Q: What does OFR2 give for C3H3BrO2 (Cmc21, No. 36) (pressure: 2 GPa)?
A: The onset of strong absorption (10 per μm) is 2.936 eV, the reflectance at 589 nm is 13.40 %, the refractive index at 589 nm is 2.155, the extinction coefficient at 589 nm is 0.000, the refractive index at 193 nm is 1.435 and the extinction coefficient at 193 nm is 0.511.

Q: What does HSEsol give for AlLuZnSe4 (I-4, No. 82) (pressure: 4 GPa)?
A: The onset of strong absorption (10 per μm) is 3.303 eV, the reflectance at 589 nm is 27.43 %, the refractive index at 589 nm is 3.200, the extinction coefficient at 589 nm is 0.000, the refractive index at 193 nm is 2.221 and the extinction coefficient at 193 nm is 2.262.

Q: What does r2SCAN+D3(BJ) give for BiAg2SbS2Cl4 (Amm2, No. 38)?
A: The onset of strong absorption (10 per μm) is 2.586 eV, the reflectance at 589 nm is 25.20 %, the refractive index at 589 nm is 3.013, the extinction coefficient at 589 nm is 0.095, the refractive index at 193 nm is 1.611 and the extinction coefficient at 193 nm is 1.506.

Q: What does DFT-PBEsol give for Na2Se5 (C2/m, No. 12)?
A: The onset of strong absorption (10 per μm) is 0.848 eV, the reflectance at 589 nm is 48.69 %, the refractive index at 589 nm is 3.855, the extinction coefficient at 589 nm is 2.546, the refractive index at 193 nm is 1.505 and the extinction coefficient at 193 nm is 1.427.

Q: What does DFT-PBEsol give for ZrLa2MgO6 (R-3, No. 148) (+0.5% (0001) biaxial strain)?
A: The onset of strong absorption (10 per μm) is 4.650 eV, the reflectance at 589 nm is 15.82 %, the refractive index at 589 nm is 2.321, the extinction coefficient at 589 nm is 0.000, the refractive index at 193 nm is 2.490 and the extinction coefficient at 193 nm is 1.063.

Task: estimate the DFT-HSE06 result for rock-salt magnesium telluride (uniaxial strain ε = +1% along [001]).
Answer: onset of strong absorption (10 per μm) 3.141 eV, reflectance at 589 nm 25.14 %, refractive index at 589 nm 3.011, extinction coefficient at 589 nm 0.000, refractive index at 193 nm 2.003 and extinction coefficient at 193 nm 2.709

Task: estimate the SCAN result for tellurium trioxide (P6322, No. 182).
Answer: onset of strong absorption (10 per μm) 3.159 eV, reflectance at 589 nm 15.06 %, refractive index at 589 nm 2.243, extinction coefficient at 589 nm 0.213, refractive index at 193 nm 2.155 and extinction coefficient at 193 nm 0.500

Task: estimate the MN12-SX result for Pb6S2SeTe3 (C2/m) (-0.75% biaxial strain in the (001) plane).
Answer: onset of strong absorption (10 per μm) 2.001 eV, reflectance at 589 nm 49.10 %, refractive index at 589 nm 5.591, extinction coefficient at 589 nm 0.707, refractive index at 193 nm 0.841 and extinction coefficient at 193 nm 1.711

Task: estimate the mBJ result for Cu2ZnSiS4 (Pmn21) (+1.5% uniaxial strain along [001]).
Answer: onset of strong absorption (10 per μm) 3.270 eV, reflectance at 589 nm 19.95 %, refractive index at 589 nm 2.614, extinction coefficient at 589 nm 0.003, refractive index at 193 nm 2.619 and extinction coefficient at 193 nm 1.235

Q: What does vdW-DF2 give for SnGeSe4 (P-42c, No. 112)?
A: The onset of strong absorption (10 per μm) is 1.886 eV, the reflectance at 589 nm is 31.17 %, the refractive index at 589 nm is 3.386, the extinction coefficient at 589 nm is 0.664, the refractive index at 193 nm is 1.542 and the extinction coefficient at 193 nm is 1.793.

Task: estimate the DFT-r2SCAN result for Sn3Si3N8 (Pm).
Answer: onset of strong absorption (10 per μm) 3.619 eV, reflectance at 589 nm 15.88 %, refractive index at 589 nm 2.325, extinction coefficient at 589 nm 0.012, refractive index at 193 nm 2.338 and extinction coefficient at 193 nm 0.756

Task: estimate the LAK result for CuSiAsS (R3m, No. 160).
Answer: onset of strong absorption (10 per μm) 2.203 eV, reflectance at 589 nm 29.13 %, refractive index at 589 nm 3.275, extinction coefficient at 589 nm 0.456, refractive index at 193 nm 2.088 and extinction coefficient at 193 nm 2.019

Q: What does DFT-r2SCAN give for Zn2CdCa3N2As2 (Pm, No. 6)?
A: The onset of strong absorption (10 per μm) is 2.012 eV, the reflectance at 589 nm is 32.60 %, the refractive index at 589 nm is 3.582, the extinction coefficient at 589 nm is 0.512, the refractive index at 193 nm is 1.465 and the extinction coefficient at 193 nm is 1.838.

Q: What does DFT-r2SCAN give for CuLi2SbS4 (Pc, No. 7) (+1% (001) biaxial strain)?
A: The onset of strong absorption (10 per μm) is 1.697 eV, the reflectance at 589 nm is 22.94 %, the refractive index at 589 nm is 2.292, the extinction coefficient at 589 nm is 1.030, the refractive index at 193 nm is 2.311 and the extinction coefficient at 193 nm is 1.829.

Task: estimate the DFT-HSE06 result for YSiO (R-3m).
Answer: onset of strong absorption (10 per μm) 2.314 eV, reflectance at 589 nm 31.97 %, refractive index at 589 nm 3.595, extinction coefficient at 589 nm 0.158, refractive index at 193 nm 1.472 and extinction coefficient at 193 nm 1.593

Q: What does DFT-HSE06 give for Al4B2N2As3P (P1, No. 1) (pressure: 10 GPa)?
A: The onset of strong absorption (10 per μm) is 3.240 eV, the reflectance at 589 nm is 25.09 %, the refractive index at 589 nm is 3.006, the extinction coefficient at 589 nm is 0.048, the refractive index at 193 nm is 3.066 and the extinction coefficient at 193 nm is 2.436.